Calculated properties

The (001) surface of PdGa (P213) (14.6 Å film) was studied in HSE06, where its density of states within about 0.2 eV of the Fermi level equals 0.219 states/eV per atom.